Calculated properties

Task: estimate the MACE-MPA-0 (machine-learned potential) result for CdMgTe₄Zn₂ in P3m1.
Answer: E_f -0.6 eV per atom

Q: What does revPBE give for NbO₈Ti₃ in C2/m (+1.2% axial strain in the [100] direction) (remark: doubtful: the run may have ended in a false, metastable or unconverged electronic or spin state)?
A: The highest spin magnetic moment among all atomic sites is 0.010 μ_B.

Q: What does mBJ give for HfMgO₆Sc₂ in P-3m1?
A: The conduction-band effective mass is 1.11 m0.

Task: estimate the PET-MAD-S 1.6 (machine-learned potential) result for InGaAlN3 in P3m1.
Answer: atomic volume 12 Å³ per atom

Task: estimate the PET-OMat-S (machine-learned potential) result for Zr2WPtSi4 in Pm (remark: without LO-TO splitting).
Answer: highest phonon wavenumber at q = 0 (without LO–TO splitting) 400 cm^-1

Task: estimate the MACE-MPA-0 (machine-learned potential) result for O₅P₂ in Fdd2.
Answer: E_f -2.1 eV per atom
When O5P2 (Fdd2) is measured, the formation enthalpy is -3096 kJ/mol for P4O10 (orthorhombic, 298 K).

Q: What does optB88-vdW give for Y2Re4SiGeC2 in Amm2 (at 12 GPa)?
A: The DOS near E_F (about ±0.2 eV) is 0.480 states/eV per atom.

Task: estimate the HSE06@PBE result for CdMg₂O₄Zn in P3m1 ((11-20) in-plane biaxial strain of +3.6%, no out-of-plane cell relaxation).
Answer: calculated lowest direct band-gap energy E_dir 2.013 eV

Q: What does Stillinger-Weber (force field) give for Hg₃STe₂ in I-4m2?
A: The elastic tensor component C44 is 20.20 GPa, the Poisson's ratio from the Hill-averaged bulk and shear moduli is 0.351, the longitudinal wave velocity of the polycrystalline aggregate is 2.958 km s⁻¹, the aggregate shear-wave velocity V_S is 1.418 km s⁻¹ and the θ_D^el is 151.8 K.

Task: estimate the optB88-vdW result for Al₃BSb₄ in Pmm2 (4.5 GPa).
Answer: DOS near E_F (about ±0.2 eV) 0.354 states/eV per atom

Q: What does GGA-PBE give for B₄CoFe₃ in Pm (+3% axial strain in the [010] direction)?
A: The unit cell dimension a is 3.943 Å, the b is 3.059 Å, the length of lattice vector c is 5.285 Å, the volumetric mass density is 7.025 g/cm3, the mean distance to the closest neighbouring atom is 1.968 Å and the distance from cobalt to the closest atom in its first coordination shell is 2.085 Å.

Task: estimate the SevenNet-l3i5 (machine-learned potential) result for PtRu₉ in P-6m2 (4.5 GPa).
Answer: atomic volume 14 Å³ per atom